PbHg2O4 in C2/m / DFT (r2SCAN) / r2SCAN band gap before spin-orbit correction: 0.30 eV
LaPt2Ga2 in P4/nmm / DFT (r2SCAN) (remark: elastically unstable) / calculated density: 11.4 g/cm^3
Ti2PtAgAl2 in P-6m2, #187 / DFT (r2SCAN) / average Bader volume of Ti: 11.2 Å³ / average Bader volume of Pt: 30.2 Å³ / average Bader volume of Ag: 24.9 Å³ / average Bader volume of Al: 9.2 Å³
Lu8CoIn3 in P6_3mc, #186 / DFT (r2SCAN) / In 5s electron count per atom (filled states): 1.1 / barycentre of the filled part of the In 5s band referenced to the Fermi energy: -5.98 eV / In 5p electron count per atom (filled states): 2.6 / barycentre of the filled part of the In 5p band referenced to the Fermi energy: -1.98 eV
Sr2Cu4ZnSi3 in P-4m2, #115 / DFT (r2SCAN) / ε_2 at 3 eV excluding the intraband (Drude) term: 7.0 / ε_2 at 5 eV excluding the intraband (Drude) term: 7.0
C9H16BNS in Cc / r2SCAN + SOC / hole-band spin splitting: 0.00 meV / conduction band spin-splitting energy: 0.00 meV
Pb5SnCl12 in C2/m / r2SCAN+rVV10 / ΔE_f: -1.33 eV per atom
Cd(CH4N2S)2(SCN)2·2H2O in P-1, #2 / r2SCAN+rVV10 / stiffness coefficient c44: 9.2 GPa / stiffness coefficient c55: 7.7 GPa / stiffness coefficient c66: 5.2 GPa / stiffness coefficient c14: -2.7 GPa / stiffness coefficient c15: -2.9 GPa / stiffness coefficient c16: 3.4 GPa